Computed values

r2SCAN run on diamond cubic Si (#227), substitutional C impurity, charge 0, Td symmetry, local vibrational mode: the only one, 3-fold degenerate finished: mode kinetic energy fraction on the defect C = 0.80, fraction of the mode's kinetic energy on a Si atom 2.02 Å from the defect's C atom (largest fraction among 4 such atoms) = 0.04, mode KE fraction on one Si at 2.02 Å from defect C (2nd highest of 4 values) = 0.04, fraction of the mode's kinetic energy on a Si atom 2.02 Å from the defect's C atom (3rd largest fraction among 4 such atoms) = 0.04, fraction of the mode's kinetic energy on a Si atom 2.02 Å from the defect's C atom (4th largest fraction among 4 such atoms) = 0.04